triclinic AgF6Zr (space group P-1, no. 2); r2SCAN; elastic tensor component C44: 19.4 GPa; elastic tensor component C55: 27.0 GPa; elastic tensor component C66: 12.6 GPa; elastic tensor component C14: 11.9 GPa; elastic tensor component C15: -2.9 GPa; elastic tensor component C16: 4.2 GPa
monoclinic Au5Pd5Sc2 (space group C2/m, no. 12); r2SCAN; elastic tensor component C46: -2.5 GPa
Ag4MnGe2S7 (space group Cc); r2SCAN; elastic tensor component C44: 14.3 GPa; elastic tensor component C55: 18.7 GPa; elastic tensor component C66: 13.0 GPa; elastic tensor component C15: 5.3 GPa; elastic tensor component C25: -1.0 GPa; elastic tensor component C35: 4.7 GPa
hexagonal CaNb3Se6 (space group P63/mcm, no. 193); r2SCAN; elastic tensor component C11: 139 GPa; elastic tensor component C12: 39.2 GPa; elastic tensor component C13: 25.6 GPa; elastic tensor component C33: 81.3 GPa; elastic tensor component C44: 26.9 GPa